DFT results

When Cd$_2$Zn$_3$S$_2$Te$_3$ (Cm, monoclinic) is calculated with MS1 (remark: doubtful: it includes the strain energy of another functional's geometry), the excess enthalpy over a mechanical mixture of Imm2 Cd$_5$S$_2$Te$_3$ and Imm2 Zn$_5$S$_2$Te$_3$ is 5.004 meV per atom.